Simulation summary

[optB88-vdW//rev-vdW-DF2] reaction Co(iPr-amd)* → Co(CH3CH(CH3)NC(CH2)NCH(CH3)CH3)* + H* on Co/Si-terminated CoSi2(110), iPr-amd: N,N'-diisopropylacetamidinate (remark: this method puts whole depositions too far uphill): reaction energy (each species adsorbed separately) = 0.53 eV
[rev-vdW-DF2] clean rutile SnO2 (110) surface, ordered monolayer of the phosphonic acid C11H26NO3P (R-PO(OH)2 → RPO3H* + H*, R = 11-aminoundecyl, H* on a surface anion) (remark: this kind of calculation missed its lab check; sensitive to the slab's thickness; at one density or more, not every molecule is bonded to the surface; at one density or more, a proton has passed between the heads, so the equation gives their average form; at one density or more, protons moved, so the layer isn't quite the equation's product): packing density with the lowest energy per molecule (out of 2.33, 3.11 and 4.66) = 2.33 molecules/nm²
[ωB97M-V/SMD//B3LYP-D4] the aqueous cleavage of the Si-N bond of Si(NH2)F2-NHSiH3 (a cluster model of silicon nitride) by two HF, 3 further explicit waters, etchant at 1 mol/L, its parts already together, associative path (remark: this method missed its lab check): Gibbs energy of the product complex relative to the separated reactants (25 °C) = -123.8 kJ/mol
[r²SCAN+rVV10] (0001) surface of β-Si3N4 terminated by NH2 (6.0 nm⁻²) and NH (6.0 nm⁻²), etch step (*N)2(*NH)SiCl + HF(g) + H2O(g) → (*N)2SiClF···*NH2 + H2O(g) (HF adding across the Si-N back bond (to *NH), with H2O as the proton's relay), in-plane cell area of 1.50 nm²: highest occupied level of the slab (before the step, relative to vacuum) = -4.51 eV, lowest unoccupied level of the slab (before the step, relative to vacuum) = -0.60 eV
[ωB97M-V/SMD//B3LYP-D4 with no outer waters] [Co(H3SiO4)(OH)(H2O)4]⁺(aq), octahedral, singlet, ligand bound by 1 O, protonated at O ×3; ligand, in any protonation state: silicate: intrinsic atomic orbital charge on Co = 1.48 e, intrinsic atomic orbital charge on the H3SiO4 ligand = -0.65 e, mean intrinsic atomic orbital charge per water ligand = 0.17 e, intrinsic atomic orbital charge on the hydroxide ligand = -0.51 e, intrinsic atomic orbital charge on the most positive H = 0.444 e
[LDA on PBEsol geometries] titanium mononitride (Fm-3m), Cu randomly substituted for Ti, Ti-site fraction 6%, overall site fraction 2.9/100: density of states at the Fermi level = 0.38 states/(eV atom)
[r²SCAN on HSE06 geometries] wurtzite aluminium nitride (P6_3mc), complex formed by a vacant Al site and a substitutional Ga impurity at the Al site, charge -2, spin 1/2, about Cs symmetry, nucleus: N with 3 Al at 1.79 to 1.80 Å, 3.48 Å from the atom with the most spin, mean of 2 alike: quadrupole coupling eQVzz/h of ¹⁴N = -0.42 MHz, net spin on the atom (in its Voronoi cell) = 0.045 electrons
[DFT-r2SCAN] added Zr atom in a-SiCN:H (H content 39 at.%), q = +2, average of the lowest-energy sites of the cells (remark: this method missed its lab check; the glass is a bond-switching model): distance from Zr to its nearest atom = 1.94 Å
[RPBE//rev-vdW-DF2] the reaction Ir(CH2CHCHCH2)(Cp)* → Ir(CH2CHCCH2)(Cp)* + H* on Ir(211) precovered with 7.7 O per nm², 1.82 nm² cell (remark: the barrier may be too high, as the path starts above the reactants' lowest state; the clean surface was searched harder than the layer; it binds differently on the clean surface): energy of the transition state less that on the clean surface, both relative to the gas = 3.51 eV
[PBEsol on HSE06 geometries] hexagonal La2O3 (P-3m1), Hf on La's site next to Zr on La's site, charge +1, spin 1/2, about Cs symmetry, nucleus: Hf with 6 O at 2.12 to 2.14 Å, part of the defect, 4.0 Å from the atom with the most spin (remark: this charge is never the stable one): net spin on the atom (in its Voronoi cell) = 0.006 electrons
[HISS] a Si dangling bond (backed by three O) with added Br near the interface of SiO2 on the polar faces of 4H-SiC, 4.6 Å into the amorphous SiO2 from interface 1, the Si face, (0001), of 4H-SiC against SiO2 (remark: one site in one model; the site was built around H, so may be tight; a lower structure may be missing; not checked against measurements): binding energy (positive if bound) relative to a free Br atom (charge 0 before and after) = 3.85 eV, binding energy (positive if bound) relative to a free Br atom (Fermi level at the VBM of 4H-SiC) = 1.44 eV, binding energy (positive if bound) relative to a free Br atom (Fermi level at mid-gap of 4H-SiC) = 3.28 eV, binding energy (positive if bound) relative to a free Br atom (Fermi level at the CBM of 4H-SiC) = 3.80 eV
[BEEF-vdW on rescaled rev-vdW-DF2 geometries] Nb_Si in PtSi(011) (Si-terminated, top-plane site), lattice parameters b < a < c (remark: the same calculation in rev-vdW-DF2 missed its lab check on pure metals; magnetic, but relaxed without spin): substitution energy (Nb taken from solid Nb, Si returned to solid Si) = 2.08 eV, segregation energy (from the like site 5.1 Å deep, negative if this site is favored) = 0.21 eV